Within r2SCAN, PbHg3Se4 (I-42m, #121) is found to have an electron effective mass m* of 0.25 m_0.
SrPb2Te3 (C2/m) was studied in r2SCAN (remark: doubtful), where its electron effective mass m* equals 0.17 m_0.
Within PBEsol, CdSbAsO5 (P-1, #2) is found to have an electron effective mass m* of 1.17 m_0.
Within r2SCAN, NaPbIrH6 (F-43m) is found to have an electron effective mass m* of 0.49 m_0.